First-principles data

We ran r2SCAN+rVV10 on KS3 in P21/c and found that its energy spacing of the two uppermost valence bands is 0.00 eV.

When Ba5Sb4 in Cmce is calculated with r2SCAN+rVV10, the energy spacing of the two uppermost valence bands is 0.41 eV.

When Na3AlTe3 in P21/c is calculated with r2SCAN+rVV10, the energy spacing of the two uppermost valence bands is 0.00 eV.

When BaHfN2 in P4/nmm is calculated with r²SCAN, the energy spacing of the two uppermost valence bands is 0.00 eV.